compound	symmetry	case	functional	calculated bandgap [eV]	measured
CaCd2As2	P-3m1	constrained to the CaCd2P2 lattice	B3LYP	1.8	-
GeO2	C2221	-	HSE06@PBE	5.4	GeO2 (rutile, P42/mnm): band gap = 4.68 eV
Sr2ZrTiO6	P4mm	under 6 GPa	DFT (PBEsol)	2.6	-
TaNb3As2P2	Pmm2	-3.6% equibiaxial strain in (001), other strain components zero	DFT (PBEsol)	0.0	-
GaAsP2Te6	R3	-	GW (G0W0 from PBE)	0.6	-
marcasite-type FeP2	-	+1.5% biaxial strain parallel to (001)	GW (G0W0 from PBE)	0.4	unstrained FeP2 (Pnnm): band gap = 0.37 eV
NaNbO3	Amm2	-	r2SCAN meta-GGA	2.5	NaNbO3 (Pbcm): band gap = 3.4 eV (photoconductivity)
YGe2SbTe5	P3m1	-	DFT (PBE)	0.5	-
CuGe2HfO5	P3m1	-	LAK	0.0	-
In2AlAs3	P3m1	-	PW91	0.0	-
BaTiO2S	Pm	uniaxially strained by -1.6% along [010]	GW (G0W0 from PBEsol)	3.4	-
W3S4Se2	-	ultrathin sheet	HSE06@PBE	2.4	-
Bi2Sc2SeS3Te2	-	ultrathin sheet	DFT (PBE)	0.8	-
rock-salt AlN	-	-	GW (G0W0 from LDA)	6.1	AlN (P63mc): band gap = 6.02 eV
Ru2IrNi	P2/m	-	DFT (PBEsol)	0.0	-
Y2ScNb	Pmm2	-	LAK	0.0	-